DFT results

formula; system; theory; remark; second-order elastic constant C11 [GPa]; second-order elastic constant C12 [GPa]; second-order elastic constant C13 [GPa]; second-order elastic constant C33 [GPa]; second-order elastic constant C44 [GPa]
(Mg, Sn)-codoped w-AlN with Mg on 8.33% and Sn on 8.33% of cation sites; no applied stress, one SQS realization with cell contents Al40Mg4Sn4N48, uniformly poled (one domain); DFT (r2SCAN); not checked against measurements; 367; 130; 104; 337; 109
Lu-doped wurtzite AlN with Lu on 41.7% of cation sites; no applied stress, one SQS realization with cell contents Al28Lu20N48, uniformly poled (one domain); DFT (LDA); not checked against measurements; 265; 141; 135; 187; 84